crystal	system	method	remark	result
metal-insulator-metal stack (amorphous HfO2, Ti3AlC(001) electrodes)	model's only Al atom bonded to eight Ti in the electrode in a stack	PBEsol on r2SCAN geometries	atoms' shifts narrowly missed their lab check; one small model of the interface; the stack's own moments are left out; the frozen core made Al's shifts 12% off in test molecules	Al 2p XPS chemical shift in the initial-state picture, measured from the mean line position inside the electrode -0.18 eV
Al2O3/4H-SiC(0001) interface	model's only Al atom bonded to four O and one C in the amorphous Al2O3 in a stack	PBEsol on HSE06 geometries	atoms' shifts narrowly missed their lab check; one small model of the interface; the frozen core made Al's shifts 12% off in test molecules	initial-state Al 2p chemical shift referenced to the mean peak position inside the amorphous Al2O3 layer -0.05 eV